{"formula": "Ni4W", "sg": "R-3m, rhombohedral", "case": "in the WPd4 lattice", "xc": "PBEsol", "density of states within about 0.2 eV of the Fermi energy [states/eV per atom]": 1.868, "spin polarization near EF [%]": -60.20, "maximum site-projected spin moment [μ_B]": 0.739}
{"formula": "BiLuO4", "sg": "C2/c, monoclinic", "xc": "r²SCAN", "average nearest-neighbor distance at the 8-coordinate Lu site [angstrom]": 2.330}
{"formula": "Ta2Hf", "sg": "P-62m, hexagonal", "xc": "PBEsol", "density of states within about 0.2 eV of the Fermi energy [states/eV per atom]": 1.458}
{"formula": "HfTiTe6", "sg": "Pm", "xc": "HSE06+D3(BJ)", "density of states within about 0.4 eV of the Fermi energy [states/eV per atom]": 0.213, "highest zone-center phonon frequency of the computed cell [cm-1]": 280.0, "alloy formation enthalpy from the P21/m parent compounds HfTe3 and TiTe3 [meV/atom]": 7.194}
{"formula": "tetragonal SnTiO3", "sg": "P4mm", "xc": "r²SCAN", "unit-cell parameter a [angstrom]": 3.812, "c [angstrom]": 4.548, "ρ [g/cm³]": 5.391, "mean NN distance [angstrom]": 1.954, "mean separation ⟨d⟩ between tin and its 8 closest neighbors [angstrom]": 2.593}
{"formula": "RbK2ScCl6", "sg": "R-3", "case": "+1.5% uniaxial strain along [11-20], other dimensions held", "xc": "HSE06", "theoretical energy gap [eV]": 5.83}
{"formula": "Cu2RuW", "sg": "I-4m2, tetragonal", "xc": "PET-OMat-S (machine-learned potential)", "remark": "without LO-TO splitting", "highest-frequency Γ mode without LO–TO splitting [cm-1]": 232}
{"formula": "GaAl5P5As", "sg": "Cm", "case": "+2% biaxial strain in the (001) plane, other dimensions held", "xc": "HISS", "theoretical lowest direct bandgap [eV]": 2.913}